| crystal | system | method | remark | result |
|---|---|---|---|---|
| amorphous SiO2 with an OH coverage of 4.1 nm⁻² | etch step (*O)2SiF2 + HF(g) → (*O)SiF3 + *OH (HF breaking the Si-O back bond), initial bond lengths at one Si site: Si–F 1.58 and 1.58 Å, Si–O 1.59 and 1.61 Å, cell area 1.45 nm² | transition-state theory on ωB97M-V//r²SCAN+rVV10 with a CCSD(T) cluster correction | r2SCAN+rVV10 missed its lab check on barriers; one patch of a glass that a learned potential made; one site of one small amorphous model; the surface is metastable, as it has a lower form | common logarithm of the elementary-step rate constant in s⁻¹ at 25 °C, referenced to the adsorbed state -7.2; common logarithm of the elementary-step rate constant in s⁻¹ at 250 °C, referenced to the adsorbed state 1.1; common logarithm of the elementary-step rate constant in s⁻¹ at 600 °C, referenced to the adsorbed state 5.6 |
| otherwise hydrogen-covered germanium (001)-(2×1) surface | reaction Br* + H* → HBr(g) (recombinative desorption) at facing atoms of two dimer rows (Ge-Br and Ge-H), 2.56 nm² surface cell | transition-state theory on rev-vdW-DF2//r²SCAN+rVV10 | r2SCAN+rVV10 missed its lab check on barriers; a spin crossing wasn't calculated; the products lie above the transition state | log k (base 10, s⁻¹), 300 °C -4.7; log k (base 10, s⁻¹), 400 °C -2.0; log k (base 10, s⁻¹), 500 °C 0.0 |
| 2×1-reconstructed clean Si(001) | reaction Ge2H6(g) → Ge2H5* + H* (dissociative adsorption) at the two atoms of one dimer (bare Ge and bare Ge), 2.36 nm² surface cell | transition-state theory on rev-vdW-DF2//r²SCAN+rVV10 | r2SCAN+rVV10 missed its lab check on barriers; a barrierless path may exist | log k (base 10, s⁻¹) referenced to the adsorbed state, T = 800 °C 8.8; log k (base 10, s⁻¹) referenced to the adsorbed state, T = 1000 °C 9.2 |
| β-Si3N4(0001) surface with 6.0 Si-H and 6.0 NH groups per nm² | etch step (*N)2(*NH)SiH + HF(g) + NH3(g) → (*N)(*NH)SiHF + *NH + NH3(g) (HF breaking the Si-N back bond (to *N), with NH3 as the proton's relay), 1.50 nm² surface cell | transition-state theory on rev-vdW-DF2//r²SCAN+rVV10 | r2SCAN+rVV10 missed its lab check on barriers | decadic logarithm of the barrier-crossing rate constant in s⁻¹ from the adsorbed state at 25 °C -5.9; decadic logarithm of the barrier-crossing rate constant in s⁻¹ from the adsorbed state at 250 °C 1.2; decadic logarithm of the barrier-crossing rate constant in s⁻¹ from the adsorbed state at 600 °C 5.0 |
| α-phase Al2O3(0001) surface after hydroxylation, with an areal density of bridging OH of 15.3 nm⁻² | reaction O-H* + (O)2MoCl3* → (O)3MoCl2* + HCl (later ligand exchange; following O-H* + MoCl5 → O-MoCl4* + HCl and then O-H* + O-MoCl4* → (O)2MoCl3* + HCl; the grafted Mo is bonded to two O and one OH of the surface), 1.37 nm² surface cell | transition-state theory on r²SCAN+rVV10 | this method missed its lab check on barriers; a higher saddle may lie on the way; the products lie above the transition state | log k (base 10, s⁻¹), 100 °C 5.0; log k (base 10, s⁻¹), 200 °C 6.6; log k (base 10, s⁻¹), 300 °C 7.6; log k (base 10, s⁻¹), 400 °C 8.3 |
| (2×1)-reconstructed Si(001) slab with the remaining surface sites capped by Cl atoms | reaction P(SiH3)3(g) → P(SiH3)2* + SiH3* (dissociative adsorption) at the two atoms of one dimer (bare Si and bare Si), 2.36 nm² supercell | transition-state theory on rev-vdW-DF2//r²SCAN+rVV10 | r2SCAN+rVV10 missed its lab check on barriers | decadic logarithm of the unimolecular rate constant (s⁻¹) for reaction of the adsorbed complex at 1000 °C 11.2 |